Simulation summary

We ran PBE on PbBa (Cmcm) (-1.6% equibiaxial strain in (001)) (remark: doubtful) and found that its density of states within about 0.2 eV of the Fermi energy is 0.404 states/eV per atom.